V$_{2}$Pd$_{2}$K$_{2}$OS$_{7}$ [No. 4] was studied in r2SCAN+U+rVV10, where its net magnetic moment equals 0.00 μB per atom.
Within r2SCAN, H at an interstitial site (H$_{\mathrm{i}}$) in Sn$_{4}$InMg$_{2}$Cu$_{9}$Te$_{16}$ [No. 81] is found to have a binding energy of one added H atom of -0.93 eV, a volume that one added H atom takes up of 17.6 Å³ and a change of the cell's net moment with one H atom added of 0.00 μB.
Within r2SCAN+rVV10, SrLuMgGa2Se6F [P312] is found to have a net magnetic moment of 0.00 μB per atom.
Within r2SCAN+rVV10, the (10-14) surface of Sr2HgO3 [R-3m] is found to have a surface energy of 0.60 J/m².
Within r2SCAN, AuCu$_{4}$LaBa$_{2}$ [No. 166] is found to have a formation energy of -0.25 eV per atom.
TaNiGe [Pnma] was studied in OFR2, where its volume equals 13.8 Å³ per atom.
Within G₀W₀@r2SCAN (with r2SCAN's spin-orbit coupling added), ZrMgO$_{3}$ [No. 148] is found to have a calculated least direct gap by G0W0 with spin-orbit coupling of 7.04 eV and a calculated excess of the least direct gap over the band gap by G0W0 with spin-orbit coupling of 0.02 eV.
Within a learned potential, on a structure that the potential relaxed and DFT didn't, Mg2Zr6P9 [P-31m] is found to have a volume by a learned potential, on a structure that it relaxed and DFT didn't of 19.37 Å³ per atom, a formation energy by a learned potential, on a structure that it relaxed and DFT didn't of -1.113 eV per atom and an energy above rivals by a learned potential, on a structure that it relaxed and DFT didn't of 148 meV per atom.
Within LDA against the same mixture relaxed again, tetragonal Al2BiIrPd2 [P4/nmm, no. 129] (compare: mixture) is found to have an energy in LDA above the mixture of its competing phases of 49 meV per atom.
Al$_{5}$Mg$_{2}$LiTe$_{10}$ [No. 82] was studied in HSE06, where its calculated band gap equals 2.81 eV.
the Ta$_{2}$BaCs$_{2}$O$_{7}$ (001) surface [No. 139] was studied in r2SCAN+rVV10, where its surface energy equals 0.21 J/m².
Ga$_{2}$Ru$_{3}$Ti$_{2}$ [No. 139] was studied in SCAN, where its density equals 9.09 g/cm³ and its states at Fermi level equals 0.06 per eV per atom.
Within HSE06+D3, N$_{8}$H$_{32}$ClO$_{32}$I$_{7}$ [No. 5] is found to have a calculated band gap of 4.10 eV.
Within r2SCAN, wurtzite-derived Mg$_{2}$PN$_{3}$ is found to have a formation energy of -1.12 eV per atom.
Within HSE06, ReBi$_{3}$Ba$_{4}$O$_{12}$ [No. 161] is found to have a calculated least direct gap of 2.01 eV.
Within r2SCAN, MgLi$_{6}$Te$_{4}$ [No. 63] is found to have a net magnetic moment of 0.00 μB per atom.
Within r2SCAN, Mo$_{15}$PtO$_{47}$ [No. 1] is found to have a formation energy of -1.96 eV per atom.
Within r2SCAN, the (141) surface of Ca2ScGaO5 [Pnma] is found to have a surface energy of 1.40 J/m².
Within r2SCAN, against HSE06's band edges, Co on Ni's site in KNi2AlO6 [R-3] is found to have a defect's donor level, below the conduction-band bottom of 2.39 eV, a defect's acceptor level, above the valence-band top of 2.56 eV, a defect's deepest level, from the nearer band edge of 0.93 eV and a defect's classical barrier to capture of 5.18 eV.
Within r2SCAN linear response, Fe$_{9}$AcSi$_{4}$ [No. 140] (transition: Curie) is found to have a Curie-Weiss temperature by linear response of 1487 K.
rocksaline WMgN$_{2}$ was studied in r2SCAN, where its bulk modulus equals 279 GPa.
Within r2SCAN+U, VTi$_{2}$P$_{3}$O$_{14}$ [No. 148] is found to have a formation energy of -2.68 eV per atom.
Within scattering in proportion to the density of states in r2SCAN with spin-orbit coupling, As$_{4}$Se$_{3}$S$_{3}$ [No. 8] (temperature: 300, doping: 20) is found to have a Seebeck coefficient with 10²⁰ electrons per cm³ at 300 K, with scattering in proportion to the density of states of -48 μV/K and a Seebeck coefficient with 10²⁰ holes per cm³ at 300 K, with scattering in proportion to the density of states of 69 μV/K.
Within r2SCAN, Ga$_{3}$Co [No. 136] is found to have a density of 7.28 g/cm³, an energy above competing phases of -31 meV/atom, a cohesive energy of 3.50 eV/atom and a states at Fermi level of 0.20 per eV per atom.
Sn$_{8}$AlPd$_{40}$Sc$_{7}$ [No. 139] was studied in r2SCAN, where its shear modulus equals 55 GPa and its Young's modulus equals 148 GPa.
Within r2SCAN+rVV10, ZrYGe$_{2}$ [No. 57] is found to have a volume of 20.5 Å³ per atom.
Zn3B4O9 [Cmm2] was studied in HSE06, where its volume equals 8.0 Å³ per atom.
the KBaN$_{2}$H$_{3}$ (001) surface [No. 11] was studied in band alignment in G0W0 (on r2SCAN's bands) (remark: the crystal distorts in a learned potential), where its ionisation energy by G0W0 at the most stable face equals 3.27 eV and its electron affinity by G0W0 equals 0.32 eV.
Bi3SeS3 [P21/m] was studied in r2SCAN+rVV10, where its volume equals 28.1 Å³ per atom.
Within r2SCAN, AlCd$_{2}$Pt$_{5}$Si$_{7}$ [No. 160] is found to have a net magnetic moment of 0.00 μB per atom.
Within r2SCAN+rVV10, AlBeAgTe$_{3}$ [No. 4] is found to have a hole mass in the heaviest direction of 1.39 mₑ, a holes' distance to the next band at their edge of 0.06 eV, a holes' least distance to the next band, among the states near their edge of 0.01 eV and a distance from the holes' edge to the other spin's of 0.00 eV.
Within r2SCANh, RhCu$_{8}$La$_{7}$O$_{16}$ [No. 2] is found to have a calculated band gap of 2.80 eV.